Computed values

Ta [Im3̄m], [111] tensile deformation with full transverse and shear relaxation; r²SCAN (remark: the structure may change to another form before the highest stress; past the first instability in r2SCAN); volume change at 22.5% tensile strain 7.9 %; volume change at 25% tensile strain 9.0 %; volume change at 27.5% tensile strain 10.2 %; volume change at 30% tensile strain 11.4 %; volume change at 32.5% tensile strain 12.6 %; volume change at 35% tensile strain 13.5 %
HfO₂ [P2₁/c], baddeleyite phase, a < b < c, β = 100°, uniaxial compression along [100], all other stress components relaxed; r²SCAN; volumetric strain (expansion positive) under 12% compressive strain -6.5 %; volumetric strain (expansion positive) under 14% compressive strain -7.3 %
GaAs [F4̄3m], pure shear stress on the (111) plane in the [1̄1̄2] direction; r²SCAN; relative volume change at 21% shear strain 0.1 %; relative volume change at 24.5% shear strain 0.2 %; relative volume change at 28% shear strain 0.3 %; relative volume change at 31.5% shear strain 0.5 %; relative volume change at 35% shear strain 0.5 %
Al2O3 [R-3c], corundum-type structure, in tension along [2-1-10], other stresses relaxed; r²SCAN (remark: past the first instability in r2SCAN); volume change at 15% tensile strain 9.9 %; volume change at 17.5% tensile strain 12.0 %; volume change at 20% tensile strain 14.2 %
Al [Fm-3m], under a constant hydrostatic pressure of 8 GPa, in tension along [100], other stresses relaxed, stress and strain counted from the hydrostatic state; r²SCAN; volume change at 15% tensile strain 7.7 %
Cu [Fm-3m], in uniaxial strain normal to (110), lateral lattice held; r²SCAN; volume change at 1.2% tensile strain 1.2 %; volume change at 3% tensile strain 3.0 %; volume change at 6% tensile strain 6.0 %; volume change at 9% tensile strain 9.0 %; volume change at 12% tensile strain 12.0 %
ZnO [P6₃mc], wurtzite-type, sheared along [1̄1̄23] on (112̄2) with the remaining stresses relaxed to zero; r²SCAN; relative volume change at 1.4% shear strain 0.0 %; relative volume change at 3.5% shear strain 0.0 %; relative volume change at 7% shear strain -0.2 %; relative volume change at 10.5% shear strain -0.6 %; relative volume change at 14% shear strain -1.1 %; relative volume change at 17.5% shear strain -1.8 %
RuSi [Pm3̄m], [111] tensile deformation with full transverse and shear relaxation; r²SCAN (remark: past the first instability in r2SCAN); volume change at 10% tensile strain 3.8 %; volume change at 12.5% tensile strain 4.9 %; volume change at 15% tensile strain 6.0 %; volume change at 17.5% tensile strain 7.0 %; volume change at 20% tensile strain 8.0 %; volume change at 22.5% tensile strain 9.0 %